DFT results

SrAl₃Ge (space group I4mm, no. 107) by DFT (r2SCAN) (remark: metallic, and in good metals electrons carry most of the heat) => bulk over shear modulus 2.80, longitudinal sound speed 4.78 km/s, transverse sound speed 2.35 km/s, mean sound speed 2.64 km/s, Debye temperature 282 K, minimum lattice thermal conductivity 0.68 W/(m K)